DFT results

r2SCAN+rVV10 predicts that a shorted capacitor of polar (Pca21) Hf0.5Zr0.5O2 (001) between Mo(110) electrodes (8 cation planes thick, ordered alloy, bcc Mo strained to fit the film, abrupt single-domain model, polarization counted from cubic fluorite, polarized from bottom to top, with one added H atom between cation planes 1 and 2 from the bottom, one per 79 Å², neutral cell) (remark: not checked against measurements) has an E_f of the added H vs. H₂ at 0 K (uncorrected) of 0.90 eV, a number of electrons accepted from the defect by the atoms of the bottom electrode itself, from Bader charge analysis of 0.20, a defect-to-top-electrode electron transfer (Bader, electrode atoms only) of 0.04 and a Bader charge of the added H of 0.63 e.